Computed values

crystal, system, theory, remark, band position (harmonic approximation) [cm^-1]
α-cristobalite SiO2(101) slab bearing 4.9 single silanols (≡Si-OH) per square nanometer of surface, "band of the O-H stretch of weakly hydrogen-bonded OH bonded to Si (one mode per cell) at the reacting site after the step O-H* + SiMe3(NEt2) → O-SiMe2(NEt2)* + CH4, lateral cell size 1.6 nm²", rev-vdW-DF2, such values missed their lab check in r2SCAN+rVV10; the product may have lower forms, 3561